Computed values

Compound, Functional, Remark, Result
Ni3Si(100) deposited on MgS(100), r²SCAN+rVV10, -, shortest nearest-neighbor distance across the interface 2.26 Å; interface dipole barrier 2.07 eV
ScB2(10-11) deposited on cubic ZnS(110), r²SCAN+rVV10, this method failed a lab check: work of separation, interfacial work of separation 1.46 J m⁻²
V(110) bonded to polar orthorhombic hafnia-type ZrO2(210), r²SCAN+rVV10, -, equilibrium interface separation deq 1.32 Å
WTeS/Mo0.25W0.75Te2 bilayer, r²SCAN+rVV10 with HSE06 band edges, this method failed a lab check: barrier for holes, valence band offset of the bottom layer with respect to the top layer 1.12 eV